{"compound": "CuAuAl2", "space_group": "Pmm2", "method": "DFT (r2SCAN)", "energy width ΔE of the hyperbolic window [eV]": 0.00, "⟨ε2^inter⟩ (800–2500 nm)": 52}
{"compound": "CdBeSe2", "space_group": "Pmc21", "method": "r²SCAN shifted to the HSE06 gap", "refractive index for 589 nm light polarised parallel to the a-axis": 2.54, "b-axis refractive index at 589 nm": 2.62, "nc(589 nm)": 2.60}
{"compound": "C6H2CdN2O4", "space_group": "P21/c", "method": "r²SCAN + SOC", "energy separation of the spin-split valence bands [meV]": 0.00, "spin-splitting parameter α of the valence band [eV Å]": 0.00, "spin splitting of the conduction band [meV]": 0.00, "k-linear conduction-band spin-splitting coefficient [eV Å]": 0.00}
{"compound": "BeAs2", "space_group": "P21/c", "method": "DFT (r2SCAN)", "elastic modulus c11 [GPa]": 130, "elastic modulus c12 [GPa]": 45.8, "elastic modulus c13 [GPa]": 36.5, "elastic modulus c22 [GPa]": 147, "elastic modulus c23 [GPa]": 21.2, "elastic modulus c33 [GPa]": 157}
{"compound": "In4GaSn", "space_group": "P4/mmm", "method": "DFT (r2SCAN)", "resistivity–mean free path product along the worst axis [×10⁻¹⁶ Ω m²]": 7.90}
{"compound": "WRu5", "space_group": "Amm2", "method": "DFT (r2SCAN)", "NN Ru–Ru separation [angstrom]": 2.65, "distance between the nearest tungsten and ruthenium atoms [angstrom]": 2.67}
{"compound": "NaHgMnCl6", "space_group": "C2/c", "method": "hybrid DFT (HSE06)", "largest sphere-integrated Mn moment magnitude [μ_B]": 3.75}
{"compound": "Y3PtSi3", "space_group": "C2/m", "method": "DFT (r2SCAN)", "formation enthalpy [eV atom⁻¹]": -1.1}
{"compound": "Sc2SnSe4", "space_group": "Cmcm", "method": "DFT (r2SCAN)", "⟨q_Bader⟩(Sc) [e]": 1.80, "⟨q_Bader⟩(Sn) [e]": 1.03, "⟨q_Bader⟩(Se) [e]": -1.16}
{"compound": "La8Ga2Si", "space_group": "C2/m", "method": "DFT (r2SCAN)", "resistivity–mean free path product along the worst axis [×10⁻¹⁶ Ω m²]": 29.7}
{"compound": "Cs3MoBr7", "space_group": "Cm", "method": "hybrid DFT (HSE06)", "calculated E_gap [eV]": 1.2}
{"compound": "C4H9NO", "space_group": "P21/c", "method": "r²SCAN+rVV10", "bulk elastic modulus [GPa]": 13}
{"compound": "LaNiPdAl5", "space_group": "Imm2", "method": "DFT (r2SCAN)", "interband contribution to ε2 at 0.5 eV": 33, "interband contribution to ε2 at 0.75 eV": 37, "interband contribution to ε2 at 1 eV": 25, "interband contribution to ε2 at 1.25 eV": 21, "interband contribution to ε2 at 1.5 eV": 20, "interband contribution to ε2 at 2 eV": 24}
{"compound": "Sr2ZnIn4Ga3", "space_group": "P-4m2", "method": "DFT (r2SCAN)", "volume-specific absorption cross-section σ_abs/V of a small sphere in H₂O (400–700 nm) [μm²/μm³]": 11, "volume-specific absorption cross-section σ_abs/V of a small sphere in H₂O (700–1350 nm) [μm²/μm³]": 4.9}
{"compound": "C5H11CoNO7S", "space_group": "P21", "method": "r²SCAN+rVV10", "elastic modulus c11 [GPa]": 46.0, "elastic modulus c12 [GPa]": 19.0, "elastic modulus c13 [GPa]": 22.4, "elastic modulus c22 [GPa]": 38.2, "elastic modulus c23 [GPa]": 17.0, "elastic modulus c33 [GPa]": 50.1}
{"compound": "Rb2UTe3", "space_group": "C2/m", "method": "r²SCAN+rVV10", "absolute local spin moment on U including SOC [μ_B]": 1.99}